Compound & Symmetry & experimental value & Method & Remark & Result \\
\hline
monoclinic Gd$_2$MoO$_6$ & - & - & hybrid DFT (HSE06) & without scattering by spins & 300 K lattice thermal conductivity (LTC) along a from the Peierls–Boltzmann equation using HSE06 2.08 W/(m K); b-axis lattice thermal conductivity at 300 K (HSE06, phonon BTE) 1.99 W/(m K); component of the lattice thermal conductivity tensor along c at 300 K (DFT-HSE06, BTE) 2.68 W/(m K); direction-averaged LTC in the isotopically pure limit at 300 K (phonon BTE at the HSE06 level) 2.26 W/(m K); κ$_{ph}$ at 300 K along the most thermally conductive direction, from the BTE at the HSE06 level 2.71 W/(m K) \\
YMoN$_3$ & C2/c, No. 15 & - & hybrid DFT (HSE06) & - & 300 K lattice thermal conductivity (LTC) along a from the Peierls–Boltzmann equation using HSE06 6.32 W/(m K); b-axis lattice thermal conductivity at 300 K (HSE06, phonon BTE) 5.11 W/(m K); component of the lattice thermal conductivity tensor along c at 300 K (DFT-HSE06, BTE) 9.61 W/(m K); phonon MFP at 50% of cumulative κ$_L$ at 300 K from the HSE06 Boltzmann transport equation 37.0 nm; direction-averaged LTC in the isotopically pure limit at 300 K (phonon BTE at the HSE06 level) 7.09 W/(m K); relative contribution of four-phonon processes to the scattering of heat-carrying modes at 300 K, from the Boltzmann transport equation with HSE06 3.9 % \\
defect chalcopyrite MnGa$_2$S$_4$ & - & - & hybrid DFT (HSE06) & without scattering by spins & 300 K lattice thermal conductivity (LTC) along a from the Peierls–Boltzmann equation using HSE06 10.26 W/(m K); b-axis lattice thermal conductivity at 300 K (HSE06, phonon BTE) 10.26 W/(m K); component of the lattice thermal conductivity tensor along c at 300 K (DFT-HSE06, BTE) 14.75 W/(m K); direction-averaged LTC in the isotopically pure limit at 300 K (phonon BTE at the HSE06 level) 11.89 W/(m K); κ$_{ph}$ at 300 K along the most thermally conductive direction, from the BTE at the HSE06 level 14.75 W/(m K) \\
double perovskite Ba$_2$InNbO$_6$ & - & - & hybrid DFT (HSE06) & - & 300 K lattice thermal conductivity (LTC) along a from the Peierls–Boltzmann equation using HSE06 4.92 W/(m K); b-axis lattice thermal conductivity at 300 K (HSE06, phonon BTE) 4.92 W/(m K); component of the lattice thermal conductivity tensor along c at 300 K (DFT-HSE06, BTE) 4.92 W/(m K); phonon MFP at 50% of cumulative κ$_L$ at 300 K from the HSE06 Boltzmann transport equation 7.1 nm; direction-averaged LTC in the isotopically pure limit at 300 K (phonon BTE at the HSE06 level) 4.93 W/(m K); relative contribution of four-phonon processes to the scattering of heat-carrying modes at 300 K, from the Boltzmann transport equation with HSE06 16.3 % \\
Al$_2$CS & I$\bar{4}$2d, No. 122 & - & hybrid DFT (HSE06) & - & 300 K lattice thermal conductivity (LTC) along a from the Peierls–Boltzmann equation using HSE06 60.30 W/(m K); b-axis lattice thermal conductivity at 300 K (HSE06, phonon BTE) 60.30 W/(m K); component of the lattice thermal conductivity tensor along c at 300 K (DFT-HSE06, BTE) 67.26 W/(m K); phonon MFP at 50% of cumulative κ$_L$ at 300 K from the HSE06 Boltzmann transport equation 125.9 nm; direction-averaged LTC in the isotopically pure limit at 300 K (phonon BTE at the HSE06 level) 63.70 W/(m K); relative contribution of four-phonon processes to the scattering of heat-carrying modes at 300 K, from the Boltzmann transport equation with HSE06 5.2 % \\
Ca$_5$VO$_6$ & C2/m, No. 12 & - & hybrid DFT (HSE06) & without scattering by spins & 300 K lattice thermal conductivity (LTC) along a from the Peierls–Boltzmann equation using HSE06 16.25 W/(m K); b-axis lattice thermal conductivity at 300 K (HSE06, phonon BTE) 15.53 W/(m K); component of the lattice thermal conductivity tensor along c at 300 K (DFT-HSE06, BTE) 16.72 W/(m K); direction-averaged LTC in the isotopically pure limit at 300 K (phonon BTE at the HSE06 level) 16.11 W/(m K); κ$_{ph}$ at 300 K along the most thermally conductive direction, from the BTE at the HSE06 level 17.31 W/(m K) \\
post-titanite CaGe$_2$O$_5$ & - & - & hybrid DFT (HSE06) & - & 300 K lattice thermal conductivity (LTC) along a from the Peierls–Boltzmann equation using HSE06 7.19 W/(m K); b-axis lattice thermal conductivity at 300 K (HSE06, phonon BTE) 10.87 W/(m K); component of the lattice thermal conductivity tensor along c at 300 K (DFT-HSE06, BTE) 10.90 W/(m K); phonon MFP at 50% of cumulative κ$_L$ at 300 K from the HSE06 Boltzmann transport equation 58.9 nm; direction-averaged LTC in the isotopically pure limit at 300 K (phonon BTE at the HSE06 level) 9.83 W/(m K); relative contribution of four-phonon processes to the scattering of heat-carrying modes at 300 K, from the Boltzmann transport equation with HSE06 3.5 % \\
baddeleyite (ZrO$_2$) & - & thermal conductivity 7.1 W/(m K) (monoclinic, ceramic, 298 K), thermal conductivity 7.1 W/(m K) (monoclinic, ceramic, 298 K, undoped) & hybrid DFT (HSE06) & - & 300 K lattice thermal conductivity (LTC) along a from the Peierls–Boltzmann equation using HSE06 10.28 W/(m K); b-axis lattice thermal conductivity at 300 K (HSE06, phonon BTE) 11.21 W/(m K); component of the lattice thermal conductivity tensor along c at 300 K (DFT-HSE06, BTE) 9.19 W/(m K); phonon MFP at 50% of cumulative κ$_L$ at 300 K from the HSE06 Boltzmann transport equation 25.6 nm; direction-averaged LTC in the isotopically pure limit at 300 K (phonon BTE at the HSE06 level) 10.40 W/(m K); relative contribution of four-phonon processes to the scattering of heat-carrying modes at 300 K, from the Boltzmann transport equation with HSE06 4.1 % \\
Y4Zr3O12 & P-1 & - & hybrid DFT (HSE06) & - & 300 K lattice thermal conductivity (LTC) along a from the Peierls–Boltzmann equation using HSE06 2.99 W/(m K); b-axis lattice thermal conductivity at 300 K (HSE06, phonon BTE) 3.17 W/(m K); component of the lattice thermal conductivity tensor along c at 300 K (DFT-HSE06, BTE) 2.85 W/(m K); phonon MFP at 50% of cumulative κ$_L$ at 300 K from the HSE06 Boltzmann transport equation 26.8 nm; direction-averaged LTC in the isotopically pure limit at 300 K (phonon BTE at the HSE06 level) 3.08 W/(m K); relative contribution of four-phonon processes to the scattering of heat-carrying modes at 300 K, from the Boltzmann transport equation with HSE06 15.2 % \\
monoclinic HfO$_2$ & - & thermal conductivity 1.67 W/(m K) (monoclinic, 311 K) & hybrid DFT (HSE06) & - & 300 K lattice thermal conductivity (LTC) along a from the Peierls–Boltzmann equation using HSE06 12.32 W/(m K); b-axis lattice thermal conductivity at 300 K (HSE06, phonon BTE) 12.73 W/(m K); component of the lattice thermal conductivity tensor along c at 300 K (DFT-HSE06, BTE) 10.58 W/(m K); phonon MFP at 50% of cumulative κ$_L$ at 300 K from the HSE06 Boltzmann transport equation 38.3 nm; direction-averaged LTC in the isotopically pure limit at 300 K (phonon BTE at the HSE06 level) 12.00 W/(m K); relative contribution of four-phonon processes to the scattering of heat-carrying modes at 300 K, from the Boltzmann transport equation with HSE06 3.3 % \\
Sr$_3$As$_4$ & Fdd2, No. 43 & - & hybrid DFT (HSE06) & - & 300 K lattice thermal conductivity (LTC) along a from the Peierls–Boltzmann equation using HSE06 1.56 W/(m K); b-axis lattice thermal conductivity at 300 K (HSE06, phonon BTE) 1.43 W/(m K); component of the lattice thermal conductivity tensor along c at 300 K (DFT-HSE06, BTE) 1.46 W/(m K); phonon MFP at 50% of cumulative κ$_L$ at 300 K from the HSE06 Boltzmann transport equation 26.4 nm; direction-averaged LTC in the isotopically pure limit at 300 K (phonon BTE at the HSE06 level) 1.48 W/(m K); relative contribution of four-phonon processes to the scattering of heat-carrying modes at 300 K, from the Boltzmann transport equation with HSE06 5.2 % \\
SmB3O6 & C2/c & - & hybrid DFT (HSE06) & - & 300 K lattice thermal conductivity (LTC) along a from the Peierls–Boltzmann equation using HSE06 5.03 W/(m K); b-axis lattice thermal conductivity at 300 K (HSE06, phonon BTE) 2.02 W/(m K); component of the lattice thermal conductivity tensor along c at 300 K (DFT-HSE06, BTE) 2.41 W/(m K); phonon MFP at 50% of cumulative κ$_L$ at 300 K from the HSE06 Boltzmann transport equation 4.2 nm; direction-averaged LTC in the isotopically pure limit at 300 K (phonon BTE at the HSE06 level) 4.03 W/(m K); relative contribution of four-phonon processes to the scattering of heat-carrying modes at 300 K, from the Boltzmann transport equation with HSE06 12.9 % \\
MgCr2S4 & Fd-3m & - & hybrid DFT (HSE06) & without scattering by spins & 300 K lattice thermal conductivity (LTC) along a from the Peierls–Boltzmann equation using HSE06 22.65 W/(m K); b-axis lattice thermal conductivity at 300 K (HSE06, phonon BTE) 22.65 W/(m K); component of the lattice thermal conductivity tensor along c at 300 K (DFT-HSE06, BTE) 22.65 W/(m K); direction-averaged LTC in the isotopically pure limit at 300 K (phonon BTE at the HSE06 level) 23.12 W/(m K); κ$_{ph}$ at 300 K along the most thermally conductive direction, from the BTE at the HSE06 level 22.65 W/(m K) \\
PbGe(BO$_3$)$_2$ & R$\bar{3}$, No. 148 & - & hybrid DFT (HSE06) & - & 300 K lattice thermal conductivity (LTC) along a from the Peierls–Boltzmann equation using HSE06 5.90 W/(m K); b-axis lattice thermal conductivity at 300 K (HSE06, phonon BTE) 5.90 W/(m K); component of the lattice thermal conductivity tensor along c at 300 K (DFT-HSE06, BTE) 3.42 W/(m K); phonon MFP at 50% of cumulative κ$_L$ at 300 K from the HSE06 Boltzmann transport equation 11.0 nm; direction-averaged LTC in the isotopically pure limit at 300 K (phonon BTE at the HSE06 level) 5.14 W/(m K); relative contribution of four-phonon processes to the scattering of heat-carrying modes at 300 K, from the Boltzmann transport equation with HSE06 12.0 % \\
Ag2MgSiSe3S & Cm & - & hybrid DFT (HSE06) & - & 300 K lattice thermal conductivity (LTC) along a from the Peierls–Boltzmann equation using HSE06 1.25 W/(m K); b-axis lattice thermal conductivity at 300 K (HSE06, phonon BTE) 1.05 W/(m K); component of the lattice thermal conductivity tensor along c at 300 K (DFT-HSE06, BTE) 1.03 W/(m K); phonon MFP at 50% of cumulative κ$_L$ at 300 K from the HSE06 Boltzmann transport equation 28.6 nm; direction-averaged LTC in the isotopically pure limit at 300 K (phonon BTE at the HSE06 level) 1.10 W/(m K); relative contribution of four-phonon processes to the scattering of heat-carrying modes at 300 K, from the Boltzmann transport equation with HSE06 24.3 % \\
CuZn$_2$AlTe$_4$ & I$\bar{4}$2m, No. 121 & - & hybrid DFT (HSE06) & - & 300 K lattice thermal conductivity (LTC) along a from the Peierls–Boltzmann equation using HSE06 9.98 W/(m K); b-axis lattice thermal conductivity at 300 K (HSE06, phonon BTE) 9.98 W/(m K); component of the lattice thermal conductivity tensor along c at 300 K (DFT-HSE06, BTE) 9.94 W/(m K); phonon MFP at 50% of cumulative κ$_L$ at 300 K from the HSE06 Boltzmann transport equation 194.1 nm; direction-averaged LTC in the isotopically pure limit at 300 K (phonon BTE at the HSE06 level) 10.19 W/(m K); relative contribution of four-phonon processes to the scattering of heat-carrying modes at 300 K, from the Boltzmann transport equation with HSE06 15.2 % \\
Mg$_3$CdO$_4$ & Pmn2$_1$, No. 31 & - & hybrid DFT (HSE06) & - & 300 K lattice thermal conductivity (LTC) along a from the Peierls–Boltzmann equation using HSE06 21.89 W/(m K); b-axis lattice thermal conductivity at 300 K (HSE06, phonon BTE) 20.47 W/(m K); component of the lattice thermal conductivity tensor along c at 300 K (DFT-HSE06, BTE) 25.71 W/(m K); phonon MFP at 50% of cumulative κ$_L$ at 300 K from the HSE06 Boltzmann transport equation 245.6 nm; direction-averaged LTC in the isotopically pure limit at 300 K (phonon BTE at the HSE06 level) 23.59 W/(m K); relative contribution of four-phonon processes to the scattering of heat-carrying modes at 300 K, from the Boltzmann transport equation with HSE06 5.1 % \\
AgHg$_2$GaTe$_4$ & I$\bar{4}$2m, No. 121 & - & hybrid DFT (HSE06) & - & 300 K lattice thermal conductivity (LTC) along a from the Peierls–Boltzmann equation using HSE06 1.24 W/(m K); b-axis lattice thermal conductivity at 300 K (HSE06, phonon BTE) 1.24 W/(m K); component of the lattice thermal conductivity tensor along c at 300 K (DFT-HSE06, BTE) 1.05 W/(m K); phonon MFP at 50% of cumulative κ$_L$ at 300 K from the HSE06 Boltzmann transport equation 104.0 nm; direction-averaged LTC in the isotopically pure limit at 300 K (phonon BTE at the HSE06 level) 1.18 W/(m K); relative contribution of four-phonon processes to the scattering of heat-carrying modes at 300 K, from the Boltzmann transport equation with HSE06 29.2 % \\
pyrochlore Sm$_2$Sn$_2$O$_7$ & - & - & hybrid DFT (HSE06) & - & 300 K lattice thermal conductivity (LTC) along a from the Peierls–Boltzmann equation using HSE06 3.82 W/(m K); b-axis lattice thermal conductivity at 300 K (HSE06, phonon BTE) 3.82 W/(m K); component of the lattice thermal conductivity tensor along c at 300 K (DFT-HSE06, BTE) 3.82 W/(m K); phonon MFP at 50% of cumulative κ$_L$ at 300 K from the HSE06 Boltzmann transport equation 57.2 nm; direction-averaged LTC in the isotopically pure limit at 300 K (phonon BTE at the HSE06 level) 3.86 W/(m K); relative contribution of four-phonon processes to the scattering of heat-carrying modes at 300 K, from the Boltzmann transport equation with HSE06 14.7 % \\
AgHg$_2$AlTe$_4$ & I$\bar{4}$2m, No. 121 & - & hybrid DFT (HSE06) & - & 300 K lattice thermal conductivity (LTC) along a from the Peierls–Boltzmann equation using HSE06 1.22 W/(m K); b-axis lattice thermal conductivity at 300 K (HSE06, phonon BTE) 1.22 W/(m K); component of the lattice thermal conductivity tensor along c at 300 K (DFT-HSE06, BTE) 1.09 W/(m K); phonon MFP at 50% of cumulative κ$_L$ at 300 K from the HSE06 Boltzmann transport equation 108.3 nm; direction-averaged LTC in the isotopically pure limit at 300 K (phonon BTE at the HSE06 level) 1.18 W/(m K); relative contribution of four-phonon processes to the scattering of heat-carrying modes at 300 K, from the Boltzmann transport equation with HSE06 30.6 % \\
Y$_2$ZrO$_5$ & Pnma, No. 62 & - & hybrid DFT (HSE06) & - & 300 K lattice thermal conductivity (LTC) along a from the Peierls–Boltzmann equation using HSE06 5.46 W/(m K); b-axis lattice thermal conductivity at 300 K (HSE06, phonon BTE) 7.30 W/(m K); component of the lattice thermal conductivity tensor along c at 300 K (DFT-HSE06, BTE) 6.28 W/(m K); phonon MFP at 50% of cumulative κ$_L$ at 300 K from the HSE06 Boltzmann transport equation 33.3 nm; direction-averaged LTC in the isotopically pure limit at 300 K (phonon BTE at the HSE06 level) 6.38 W/(m K); relative contribution of four-phonon processes to the scattering of heat-carrying modes at 300 K, from the Boltzmann transport equation with HSE06 4.2 % \\
ScInN$_2$ & Pmc2$_1$, No. 26 & - & hybrid DFT (HSE06) & - & 300 K lattice thermal conductivity (LTC) along a from the Peierls–Boltzmann equation using HSE06 59.27 W/(m K); b-axis lattice thermal conductivity at 300 K (HSE06, phonon BTE) 39.38 W/(m K); component of the lattice thermal conductivity tensor along c at 300 K (DFT-HSE06, BTE) 44.68 W/(m K); phonon MFP at 50% of cumulative κ$_L$ at 300 K from the HSE06 Boltzmann transport equation 186.5 nm; direction-averaged LTC in the isotopically pure limit at 300 K (phonon BTE at the HSE06 level) 47.98 W/(m K); relative contribution of four-phonon processes to the scattering of heat-carrying modes at 300 K, from the Boltzmann transport equation with HSE06 4.0 % \\
fersmite (CaNb$_2$O$_6$) & - & - & hybrid DFT (HSE06) & - & 300 K lattice thermal conductivity (LTC) along a from the Peierls–Boltzmann equation using HSE06 2.93 W/(m K); b-axis lattice thermal conductivity at 300 K (HSE06, phonon BTE) 2.86 W/(m K); component of the lattice thermal conductivity tensor along c at 300 K (DFT-HSE06, BTE) 5.58 W/(m K); phonon MFP at 50% of cumulative κ$_L$ at 300 K from the HSE06 Boltzmann transport equation 18.3 nm; direction-averaged LTC in the isotopically pure limit at 300 K (phonon BTE at the HSE06 level) 3.82 W/(m K); relative contribution of four-phonon processes to the scattering of heat-carrying modes at 300 K, from the Boltzmann transport equation with HSE06 7.0 % \\
stannite Cu$_2$ZnSiTe$_4$ & - & - & hybrid DFT (HSE06) & - & 300 K lattice thermal conductivity (LTC) along a from the Peierls–Boltzmann equation using HSE06 7.76 W/(m K); b-axis lattice thermal conductivity at 300 K (HSE06, phonon BTE) 7.76 W/(m K); component of the lattice thermal conductivity tensor along c at 300 K (DFT-HSE06, BTE) 6.09 W/(m K); phonon MFP at 50% of cumulative κ$_L$ at 300 K from the HSE06 Boltzmann transport equation 131.7 nm; direction-averaged LTC in the isotopically pure limit at 300 K (phonon BTE at the HSE06 level) 7.38 W/(m K); relative contribution of four-phonon processes to the scattering of heat-carrying modes at 300 K, from the Boltzmann transport equation with HSE06 15.0 % \\